First-principles data

Q: What does HSE06 on r²SCAN+rVV10 geometries give for the 180° domain wall on (010) in polar orthorhombic (Pca21) HfO2 (wall preserving the tetragonal pattern but offsetting the polar layers by half a cell, Δa/a = 0% and Δb/b = +1.5% at right angles to the polar axis) (remark: not checked against measurements)?
A: The wall energy is 321.5 mJ/m² and the coherent domain-wall motion barrier per step, with O kept in its cation tetrahedron is 20.8 mJ/m².

Task: estimate the PBEsol on r²SCAN+rVV10 geometries result for the 180° DW on (10-10) in wurtzite-type Al0.917Gd0.083N (IDB* (zigzag) domain wall, one random supercell of 216 sites, no configurational averaging) (remark: not checked against measurements).
Answer: wall energy 183 mJ/m² and mean energy barrier for one-step propagation of a planar domain wall 490 mJ/m²

Q: What does r²SCAN+rVV10 give for the 180° DW on (11-20) in wurtzite-type Al0.583Ga0.417N (armchair inversion domain boundary, single random configuration of 240 sites) (remark: not checked against measurements)?
A: The wall energy is 343 mJ/m² and the mean energy barrier for one-step propagation of a planar domain wall is 327 mJ/m².

Task: estimate the r2SCAN meta-GGA result for the 180° domain wall on (100) in polar orthorhombic (Pca21) Hf0.5Zr0.5O2 (with the tetragonal pattern kept and the polar layers in register, cations ordered in planes that alternate along c) (remark: not checked against measurements).
Answer: wall energy 225.3 mJ/m², barrier per unit wall area for the whole wall to advance one step, oxygen through the cation plane 928.8 mJ/m² and polarization difference across the wall, with oxygen crossing the cation plane 137.3 μC/cm²